DFT results

According to HSE06 hybrid DFT, a Si vacancy with added 2 H near the interface of pseudomorphic Si0.75Ge0.25 on Si(001) (3.4 Å from interface 1 on the Si<sub>0.75</sub>Ge<sub>0.25</sub> side) (remark: one site in one model; not checked against measurements) has a binding energy (positive if bound) relative to 2 separate atoms of interstitial H 8.3 Å into the Si0.75Ge0.25 (Fermi level at mid-gap of Si0.75Ge0.25) of 4.44 eV and a binding energy (positive if bound) relative to 2 separate atoms of interstitial H 8.3 Å into the Si0.75Ge0.25 (Fermi level at the CBM of Si0.75Ge0.25) of 2.83 eV.